First-principles data

| formula | space group | system | method | ¹⁹³Ir Mössbauer IS range across crystallographic sites [mm/s] |
|---|---|---|---|---|
| calcium iridate | Pnma, #62 | element: Ir | DFT-r2SCAN | 0.00 |